Simulation summary

InAsS3 (Cmc2_1)
functional: r2SCAN+rVV10
layer electron affinity: 4.72 eV
layer thickness between outermost nuclei: 6.36 Å
layer spacing in the crystal: 9.36 Å
shortest contact between layers: 3.63 Å

ScCe2I6 (C2/m)
functional: r2SCAN+rVV10
layer electron affinity: 3.67 eV
layer net moment: 5 μB per formula unit
layer thickness between outermost nuclei: 4.65 Å
layer strain when freed: 0.0 %
layer spacing in the crystal: 7.47 Å
shortest contact between layers: 4.12 Å

GaGePo (R-3m)
functional: r2SCAN+rVV10
layer electron affinity: 4.00 eV
layer thickness between outermost nuclei: 8.32 Å
layer strain when freed: -0.2 %
layer spacing in the crystal: 11.82 Å
shortest contact between layers: 4.24 Å

ZrNa2I6 (R-3)
functional: r2SCAN+rVV10
layer electron affinity: 4.48 eV
layer thickness between outermost nuclei: 3.42 Å
layer strain when freed: 0.2 %
layer spacing in the crystal: 6.76 Å
shortest contact between layers: 4.17 Å

diphosphorus trisulfide (Pmn2_1)
functional: r2SCAN+rVV10
layer electron affinity: 3.58 eV
layer thickness between outermost nuclei: 2.40 Å
layer spacing in the crystal: 5.22 Å
shortest contact between layers: 3.61 Å

silver tetrafluoroaurate (C2/c)
functional: r2SCAN+rVV10
layer electron affinity: 5.55 eV
layer thickness between outermost nuclei: 2.06 Å
layer spacing in the crystal: 3.33 Å
shortest contact between layers: 2.66 Å

PaMnI6 (C2/m)
functional: r2SCAN+U+rVV10
layer electron affinity: 4.24 eV
layer net moment: 6 μB per formula unit
layer thickness between outermost nuclei: 4.20 Å
layer spacing in the crystal: 6.39 Å
shortest contact between layers: 4.20 Å

Bi2HgO4 (C2/m)
functional: r2SCAN+rVV10
layer electron affinity: 2.63 eV
layer thickness between outermost nuclei: 3.15 Å
layer spacing in the crystal: 5.17 Å
shortest contact between layers: 2.75 Å

Bi2CaSe4 (R-3m)
functional: r2SCAN+rVV10
layer electron affinity: 4.65 eV
layer thickness between outermost nuclei: 10.42 Å
layer strain when freed: -0.2 %
layer spacing in the crystal: 13.22 Å
shortest contact between layers: 3.71 Å

La(H2PO2)3·H2O (P-1)
functional: r2SCAN+rVV10
layer electron affinity: 0.74 eV
layer thickness between outermost nuclei: 8.25 Å
layer spacing in the crystal: 6.76 Å
shortest contact between layers: 1.81 Å

MnICl (P21/c)
functional: r2SCAN+U+rVV10
layer electron affinity: 3.28 eV
layer net moment: 5 μB per formula unit
layer thickness between outermost nuclei: 3.61 Å
layer spacing in the crystal: 6.69 Å
shortest contact between layers: 3.92 Å

ErW(CN)8·4H2O (P4/nmm)
functional: r2SCAN+rVV10
remark: 4f levels left out
layer electron affinity: 5.73 eV
layer thickness between outermost nuclei: 7.10 Å
layer strain when freed: -4.0 %
layer spacing in the crystal: 7.67 Å
shortest contact between layers: 1.83 Å

MgAc2N2I2 (I4/mmm)
functional: r2SCAN+rVV10
layer electron affinity: 2.94 eV
layer thickness between outermost nuclei: 6.93 Å
layer strain when freed: -0.3 %
layer spacing in the crystal: 9.75 Å
shortest contact between layers: 4.18 Å

PuPbBr6 (C2/m)
functional: r2SCAN+rVV10
layer electron affinity: 6.43 eV
layer net moment: 4 μB per formula unit
layer thickness between outermost nuclei: 3.84 Å
layer spacing in the crystal: 5.73 Å
shortest contact between layers: 3.83 Å

GdSI (Pmmn)
functional: r2SCAN+rVV10
layer electron affinity: 4.10 eV
layer thickness between outermost nuclei: 6.77 Å
layer spacing in the crystal: 9.20 Å
shortest contact between layers: 4.22 Å

Mg2Al2Te2S3 (P-3m1)
functional: r2SCAN+rVV10
layer electron affinity: 2.68 eV
layer thickness between outermost nuclei: 12.43 Å
layer strain when freed: 0.0 %
layer spacing in the crystal: 16.07 Å
shortest contact between layers: 4.29 Å